First-principles data

## BaCaNI (space group #160)
r2SCAN meta-GGA results
shear modulus G: 22 GPa
Young modulus: 56 GPa

## CaAgSCl (space group #62)
r²SCAN+rVV10 results
ΔH$_{f}$: -1.6 eV/atom

## Nb8Co2Al9 (space group P-6m2)
r2SCAN meta-GGA results
magnetic moment: 0.0 Bohr magnetons per atom

## CoAl$_{2}$O$_{4}$ (space group #62)
r²SCAN+U+rVV10 results
magnetic moment: 0.0 Bohr magnetons per atom

## Pb$_{2}$O$_{3}$(100) surface (space group #14), slab: large
the study of adsorption in HSE06+D4 (starting from r²SCAN's structures) results
adsorption energy E$_{ads}$ of OH calculated using HSE06 with the D4 dispersion correction: 1.75 eV

## Ni$_{3}$Sn(21$\bar{3}$0) surface (space group #194), NM calculation
r2SCAN meta-GGA results
E$_{vac}$ − E$_{F}$: 4.3 eV

## BaSc$_{6}$In$_{7}$Te$_{14}$ (space group #148), compare: mixture
GGA-PBEsol results
band gap calculated with the PBEsol functional: 0.00 eV

## Ta4Co3Au2 (space group I4/mmm), (107) surface
r2SCAN meta-GGA results
specific surface energy: 2.2 J m⁻²

## HfTaPb (space group P4/nmm)
r2SCAN meta-GGA results
calculated bandgap energy: 0.0 eV

## Sr$_{15}$W$_{8}$PoO$_{40}$ (space group #1)
r2SCAN meta-GGA results
ΔH$_{f}$: -2.8 eV/atom

## La$_{2}$PrInSbAs$_{2}$ (space group #129)
r2SCAN meta-GGA results
ΔH$_{f}$: -1.4 eV/atom

## RbIn$_{8}$As$_{7}$Te$_{2}$(001) surface (space group #115)
r2SCAN meta-GGA results
remark: may be polar
specific surface energy: 0.7 J m⁻²

## W2Ir2C (space group P63/mmc)
r2SCAN meta-GGA results
incompressibility: 345 GPa

## Na$_{2}$PSe$_{2}$S(33$\bar{1}$) surface (space group #12)
r²SCAN+rVV10 results
specific surface energy: 0.3 J m⁻²

## NaScSnO$_{4}$ (space group #26)
r2SCAN meta-GGA results
shear modulus G: 72 GPa
Young modulus: 182 GPa

## Ti$_{3}$VIr$_{2}$O (space group #227)
GGA-PBEsol results
volumetric mass density: 10.61 g/cm^3
energy above the convex hull of competing phases: 37 meV per atom
DOS(E$_{F}$): 0.71 per eV per atom

## ordered NaIn$_{0.5}$Ga$_{0.5}$Te$_{2}$(110) surface (space group #121)
r²SCAN+rVV10 results
ionization potential: 4.2 eV

## Nb$_{4}$Mo$_{10}$P$_{7}$S$_{14}$ (space group #174)
r²SCAN+rVV10 results
average volume per atom: 17 Å³ per atom

## Ti$_{3}$Os$_{5}$Ge$_{2}$(301) surface (space group #127)
r2SCAN meta-GGA results
specific surface energy: 1.7 J m⁻²

## La$_{3}$BC$_{2}$N(201) surface (space group #63)
GGA-PBEsol results
specific surface energy: 0.9 J m⁻²

## CaMg$_{2}$As$_{2}$ (space group #164)
r2SCAN meta-GGA results
magnetic moment: 0.0 Bohr magnetons per atom

## Pt$_{5}$Ga$_{3}$(310) surface (space group #65)
r2SCAN meta-GGA results
specific surface energy: 1.4 J m⁻²

## MgCu$_{4}$P$_{2}$ (space group #136)
r2SCAN meta-GGA results
magnetic moment: 0.0 Bohr magnetons per atom

## Y2C (space group P-3m1), (01-12) surface
r2SCAN meta-GGA results
specific surface energy: 1.0 J m⁻²